Relaxed structures from a DFT study of the recoil ejection of N from the surface of initially bare Cu(111), then modified (added N: 13.7 per nm²)

They can include metastable forms, forms that only their symmetry keeps from distorting, and reference structures, such as a clean host or a free molecule. Many lattices were held, and may come from another functional. Learned potentials proposed many of the starting structures, and made any amorphous part.

A slab (60 Cu and 9 N atoms), relaxed in r2SCAN with the first 24 atoms held:
69
Lattice="8.7209 0 0 -4.3605 7.5525 0 0 0 24.8" pbc="T T F"
Cu 2.907 0 2
Cu 7.267 0 2
Cu 0.727 1.259 2
Cu 5.087 1.259 2
Cu -1.454 2.518 2
Cu 2.907 2.518 2
Cu 0.727 3.776 2
Cu 5.087 3.776 2
Cu -1.454 5.035 2
Cu 2.907 5.035 2
Cu -3.634 6.294 2
Cu 0.727 6.294 2
Cu 1.454 0 4.056
Cu 5.814 0 4.056
Cu -0.727 1.259 4.056
Cu 3.634 1.259 4.056
Cu 1.453 2.518 4.056
Cu 5.814 2.518 4.056
Cu -0.727 3.776 4.056
Cu 3.634 3.776 4.056
Cu -2.907 5.035 4.056
Cu 1.453 5.035 4.056
Cu -0.727 6.294 4.056
Cu 3.634 6.294 4.056
Cu 0.008 0.014 6.107
Cu 0.038 2.452 6.108
Cu -2.186 6.295 6.123
Cu 2.101 6.29 6.114
Cu 4.353 0.007 6.197
Cu 2.191 1.252 6.186
Cu 6.521 1.258 6.186
Cu 4.351 2.487 6.189
Cu 2.191 3.746 6.178
Cu 6.496 3.757 6.154
Cu 4.363 4.986 6.159
Cu 0.011 5.055 6.161
N -0.675 3.654 7.436
N 3.532 6.32 7.423
Cu 2.959 0.079 8.258
Cu 5.053 1.265 8.347
Cu 2.975 2.485 8.279
Cu -1.415 5.092 8.357
Cu 0.755 6.286 8.386
Cu -3.621 6.447 8.355
Cu 7.197 0.09 8.582
Cu 0.852 3.691 8.555
Cu 3.026 4.986 8.647
Cu 7.141 2.6 8.654
N -2.201 6.34 9.509
N 6.377 1.408 9.845
N 2.425 3.615 9.797
Cu 5.739 4.898 10.522
Cu 1.294 4.977 10.647
Cu -0.705 6.365 10.603
Cu 1.567 0.042 10.725
Cu 8.062 1.064 10.742
Cu 5.668 0.071 10.929
Cu 1.619 2.433 11.011
Cu 3.531 4.258 11.335
Cu 6.328 2.678 11.371
N 0.558 6.244 11.971
N 0.794 1.089 12.054
Cu -0.599 4.898 12.588
Cu 4.516 6.951 12.618
Cu -0.342 2.342 12.808
Cu 2.171 5.84 12.774
Cu 5.442 4.392 12.89
N -1.723 3.502 13.001
N 3.875 5.262 12.977
